First-principles data

compound	symmetry	system	method	work of adhesion to Zn(0001) by r2SCAN [J/m²]	wetting ratio with Zn(0001) by r2SCAN	energy of the interface with Zn(0001) by r2SCAN [J/m²]
Ni3In	P63/mmc	partner: Zn(0001)	DFT (r2SCAN)	2.24	2.87	-0.20